First-principles data

- beta-TeO3, -4.5% equibiaxial strain in (11-20): r2SCAN lowest Γ-point phonon frequency excluding acoustic modes (imaginary reported as negative) 219.6 cm⁻¹, relative permittivity εr (electronic contribution, averaged over directions) 4.384, orientationally averaged refractive index in the long-wavelength limit 2.094
- orthorhombic CaVO3 (space group Cmcm, #63): r2SCAN lowest Γ-point phonon frequency excluding acoustic modes (imaginary reported as negative) 57.99 cm⁻¹
- tetragonal Au4Zn3 (space group I4/mmm, #139): r2SCAN lowest Γ-point phonon frequency excluding acoustic modes (imaginary reported as negative) 37.56 cm⁻¹
- tetragonal Ti2W (space group I4/mmm, #139), under biaxial strain of +3% in the (001) plane, other dimensions fixed: SevenNet-0 (machine-learned potential) lowest Γ-point phonon frequency excluding acoustic modes (imaginary reported as negative) 80.01 cm⁻¹
- orthorhombic ordered Si0.5Sn0.5 (space group Pmm2, #25): r2SCAN lowest Γ-point phonon frequency excluding acoustic modes (imaginary reported as negative) 67.94 cm⁻¹, directionally averaged lattice thermal conductivity κL at 300 K 33.40 W/m·K, isotopically pure lattice thermal conductivity κ_pure at 300 K, averaged over x, y and z 37.14 W/m·K
- orthorhombic BaSnF4 (space group Amm2, #38), in the BaGeF4 lattice: SG4 lowest Γ-point phonon frequency excluding acoustic modes (imaginary reported as negative) 88.44 cm⁻¹, relative permittivity εr (electronic contribution, averaged over directions) 2.874, orientationally averaged refractive index in the long-wavelength limit 1.695
- In3Ga4P6As (space group R3m), +3% biaxial strain in the (0001) plane, other dimensions held: PBEsol lowest Γ-point phonon frequency excluding acoustic modes (imaginary reported as negative) 34.98 cm⁻¹
- Ag2Te2Se (space group C2/m), +2.4% shear strain between [100] and [010]: r2SCAN lowest Γ-point phonon frequency excluding acoustic modes (imaginary reported as negative) 41.77 cm⁻¹